According to rev-vdW-DF2//r2SCAN+rVV10, the reaction 1/2 N2(g) → N(surface) on bare Ru(10-10) following nitrogen adsorption, 6.5 × 10¹⁴ cm⁻² N added (0.92 nm² cell) (remark: r2SCAN+rVV10 missed its lab check; r2SCAN+rVV10's magnetism here may be an artefact) has an integral reaction energy at this coverage, averaged from zero coverage of -0.68 eV and an interval-averaged reaction energy (coverage from 4.4/nm² to the current coverage) of -0.46 eV.

At the DD-PBE0 on r2SCAN geometries level, an extra molybdenum atom in a low-density model of amorphous SiO<sub>2</sub> (charge +2, Fermi level at mid-gap, mean over cells' lowest sites) (remark: not checked against measurements; the glass is a bond-switching model) shows a solution energy relative to an isolated Mo atom of -1.81 eV.